DFT results

* H-saturated Si(100)-2×1 (two H per dimer, one on each Si), band of the C-H stretch of CH2 bonded to C and N (the lower in wavenumber of 2 such; 2 modes per cell) at the reacting site after the step Si-H* + Hf(NEtMe)4 → Si-Hf(NEtMe)3* + HNEtMe, 1.2 nm² surface cell: DFT (PBEsol) (remark: the product may have lower forms) average interatomic distance in the bonds that stretch 1.113 Å
* amorphous SiO2 with a surface OH density of 4.1 nm⁻², band of the symmetric C-H stretch of CH3 bonded to C (3 modes per cell) at the reacting site before the step O-H* + O-Hf(NEtMe)3* → (O)2Hf(NEtMe)2* + HNEtMe (earlier: Hf(NEtMe)4 binds at O-H and loses NEtMe as HNEtMe), 1.5 nm² surface cell: DFT (PBEsol) (remark: one small patch, and a learned potential made the glass) average interatomic distance in the bonds that stretch 1.105 Å